Calculated properties

We ran transition-state theory on optB88-vdW//r2SCAN+rVV10 (no better than guessing on published processes) on the initial uptake of bis(ethylcyclopentadienyl)ruthenium after the inhibitor bis(dimethylamino)dimethylsilane (100 Pa; a layer with a one-molecule gap in each cell wherever it stays, which leaves SiOCH with none) on amorphous WO3 with 4.1 OH per nm² (a model of tungsten's native oxide) versus methylated amorphous SiO2 (a model of SiOCH), with 2.8 Si-CH3 and 1.4 OH per nm² (precursor at 10 Pa) (remark: r2SCAN+rVV10 missed its lab check on sticking probabilities; first steps on ideal surfaces, not a film's selectivity; one patch of a glass that a learned potential made; the slab may have a lower form; this approach missed its lab check on selectivity; uptake on SiOCH may be too high; uptake on oxidised W is rough) and found that its log10 of the uptake rate on oxidised W over that on SiOCH at 250 °C is 4.0 and its log10 of the uptake rate on oxidised W over that on SiOCH at 350 °C is 2.5.